DFT results

When intermetallic ScNbZn$_{4}$ [#216] is calculated with PBEsol+DMFT, the maximum dynamically screened moment of a d shell in the paramagnetic state is 1.075 μ_B, the largest instantaneous d-electron local moment is 2.090 μ_B and the quasiparticle mass enhancement factor m*/m$_{b}$ is 1.442.